Simulation summary

Crystal	Space group	Case	Functional	Remark	Result
MgPbP₂ (magnesium lead phosphide)	I4̄2d, No. 122	-	r2SCAN+D3(BJ)	-	hole mass (harmonic mean over directions) 0.225 m_e
CoNiCuSi (cobalt nickel copper silicide)	F4̄3m, No. 216	Au_Co, 1/8 substitution	EV93	doubtful	net spin moment of the cell 5.344 μB
Y₃Cu₄Si₂ (yttrium copper silicide)	C2/m, No. 12	(001) face, 23.0-Å-thick slab	HISS	doubtful: it includes the strain energy of another functional's geometry	surface energy 1.29 J/m2
Ti3Te4	C2/m	(110) surface, 3.6 Å film	HSE06 hybrid DFT	doubtful	electron affinity 4.07 eV
PdPtSn₂S₈ (palladium platinum tin sulfide)	P1̄, No. 2	-	r2SCAN+D3(BJ)	-	electron effective mass 0.59 m_e
LuCuO₂ (lutetium copper oxide)	P6₃/mmc, No. 194	neutral Heᵢ, 32-atom supercell, referenced to the pure elements	r2SCAN+D3(BJ)-ATM	-	formation energy 0.66 eV
Y₃CBi	P6₃/mmc, No. 194	(101̄0) face, 17.5-Å-thick slab	HSE06 hybrid DFT	-	work function 3.44 eV
intermetallic CaYPt₂	Fm3̄m, No. 225	(110) face, 4.9-Å-thick slab	optB88-vdW	doubtful	work function 2.48 eV
CaBiO₂I	I4mm, No. 107	(100) face, 9.9-Å-thick slab	HSE06 hybrid DFT	-	ionization potential 4.64 eV
MnS2	P-3m1	sheet, 2 layers	rVV10	-	cleavage energy 0.46 J/m2
NbCrN (niobium chromium nitride)	P4/nmm, No. 129	-	r2SCAN+rVV10	-	density of states within about 0.4 eV of the Fermi level 0.364 states/eV per atom
CsHg2InSe4	I222	(010) surface, 12.6 Å film	DFT (PBEsol)	-	electron affinity 3.99 eV
Ta₄Nb₂C₅ (tantalum niobium carbide)	C2/m, No. 12	(110) face, 9.0-Å-thick slab	r2SCAN+SOC	-	work function 3.59 eV
CaNbRh2	P4/mmm	(110) surface, 8.9 Å film	rev-vdW-DF2	-	density of states within about 0.2 eV of the Fermi level 0.851 states/eV per atom
intermetallic IrRh₂Al₃	P4/mmm, No. 123	-	PET-MAD-S 1.6 (machine-learned potential)	-	volume 13.3 Å³/atom
Cs₂SnCl₄Br₂	I4/mmm, No. 139	neutral Clᵢ, 36-atom supercell	r2SCAN+D3(BJ)	-	net spin moment of the cell 1 μB; largest spin moment on one atom 0.518 μB